Compound & System & Functional & W-O Wiberg bond order (bond to the leaving group) & Partial charge on the central W from IAO population analysis [e] & IAO partial charge of the leaving oxygen atom [e] & WBI of the newly formed W–F bond \\
\hline
intermediate species in W–O bond rupture via F⁻ attack on WO$_{2}$(OH)-OWO$_{2}$OH (a molecular model of WO$_{3}$) in aqueous medium & 2 further explicit waters, etchant at 1 mol/L, a path on which the metal first binds the new group; at this point: with the bond whole and a new group other than water on the metal & ωB97M-V/SMD//B3LYP-D4 & 0.73 & 2.10 & -0.84 & 0.59 \\